{"formula": "4H-SiC", "sg": "P6₃mc, hexagonal", "case": "B replacing Si paired with a vacancy on the C sublattice (B_Si–V_C), on a hexagonal C lattice site and a quasi-cubic Si lattice site, total spin moment 1 μB in the 0 charge state and 0 μB in the -1 charge state", "xc": "HSE06 hybrid DFT", "remark": "such values missed their lab check", "relaxation energy (charge 0, from the geometry of charge -1) [eV]": 0.50, "Huang Rhys factor (charge 0, from the geometry of charge -1)": 13, "effective phonon energy (charge 0, along the 0/-1 configuration coordinate) [meV]": 33, "relaxation energy (charge -1, from the geometry of charge 0) [eV]": 0.37, "Huang Rhys factor (charge -1, from the geometry of charge 0)": 8.9, "effective phonon energy (charge -1, along the 0/-1 configuration coordinate) [meV]": 35}
{"formula": "GaN", "sg": "P6₃mc, hexagonal", "case": "ordered alloy with Sc on 1 of 2 Ga sites, wurtzite-type, uncharged GaScN₂ cell in space group P3m1 with full (0001) monolayers of Sc, [0001] tensile loading with all other stresses relaxed to zero", "xc": "r2SCAN meta-GGA", "volume change (at 1% tensile strain) [%]": 0.4, "volume change (at 2.5% tensile strain) [%]": 1.0, "volume change (at 5% tensile strain) [%]": 2.1, "volume change (at 7.5% tensile strain) [%]": 3.3, "volume change (at 10% tensile strain) [%]": 4.7, "volume change (at 12.5% tensile strain) [%]": 6.3}
{"formula": "polar orthorhombic (Pca21) Hf0.5Zr0.5O2 with Ce on 6.25% of the cation sites", "case": "clamped to the polar phase's (111) plane at +2% biaxial strain, in its own lowest orientation, one quasi-random Hf15Zr15Ce2O64 cell", "xc": "DFT-LDA", "remark": "not checked against measurements", "shortest edge of the pseudocubic cell [Å]": 5.071, "middle edge of the pseudocubic cell [Å]": 5.077, "longest edge of the pseudocubic cell [Å]": 5.256}
{"formula": "clean GaAs(110)", "case": "Cl atom (bonded to Hf; one of 2 alike) of intact adsorbed HfCl4, adsorbed at an areal density of 0.74/nm²", "xc": "r2SCAN ΔSCF on r2SCAN+rVV10 geometries", "remark": "its lab check passed, but had no case like this", "core-level Cl 2p3/2 binding energy (from the vacuum level of the adsorbate-free surface, calibrated to one measured line) [eV]": 203.79}